DFT results

Formula	Symmetry	Theory	Result
SrCrF<sub>6</sub>	R-3	r2SCAN+rVV10	highest spin moment of any atom 1.720 μ_B
CaS3	Aea2	HSE06	ΔE<sub>f</sub> -1.06 eV per atom